{"compound": "Sb at the Mo(001)/TiN(001) coincidence interface", "system": "substituting at the most open Mo lattice site, areal density one solute per 0.79 nm², 8:9 cell matching, rotation angle 45°, TiN in-plane strains of -0.7% and -0.7%", "method": "DFT-r2SCAN", "remark": "not checked against measurements; an idealized interface, with no sites tried inside the TiN", "segregation energy ΔE_seg from a bulk Mo substitutional site (negative if bound) [eV]": 0.05}
{"compound": "argon at the Σ9 (221)[11̄0] symmetric tilt grain boundary in bcc molybdenum", "system": "one impurity atom per 0.89 nm²", "method": "DFT-PBEsol", "remark": "the same calculation in r2SCAN missed its lab check", "segregation energy at the most stable site, relative to a substitutional site in bulk Mo (negative = favorable segregation) [eV]": -2.26}